DFT results

SiO2(101) (α-cristobalite, 4.9 single silanols/nm²), band of the O-H stretch of hydrogen-bonded OH bonded to Si (one mode per cell) at the reacting site after the step O-SiMe3* + InMe3 → O-InMe2* + SiMe4 (earlier: SiMe3(NMe2) binds at O-H and loses NMe2 as HNMe2), 1.6 nm² cell; r2SCAN+rVV10 (remark: such values missed their lab check in r2SCAN+rVV10; the product may have lower forms); harmonic frequency ω 3484 cm-1; harmonic wavenumber ν̃ of the deuterated analogue (D instead of H) 2541 cm-1